Calculated properties

Task: estimate the r2SCAN molecular dynamics result for the recoil ejection of Cl from the surface of clean Mo(110) surface after addition of 1.2 Cl/nm² (single recoil event of 4.639 eV, outermost Cl knocked outward at 0° to the surface normal, 3 Cl-Mo bonds to the substrate, 0.84 nm² supercell at 0 K).
Answer: sphere-integrated magnetic moment on the Cl after 10.36 fs 0.00 Bohr magnetons, sphere-integrated magnetic moment on the Cl after 22.64 fs 0.00 Bohr magnetons, sphere-integrated magnetic moment on the Cl after 37.2 fs 0.00 Bohr magnetons, sphere-integrated magnetic moment on the Cl after 51.69 fs 0.00 Bohr magnetons, sphere-integrated magnetic moment on the Cl after 72.54 fs 0.00 Bohr magnetons and sphere-integrated magnetic moment on the Cl after 97.24 fs 0.00 Bohr magnetons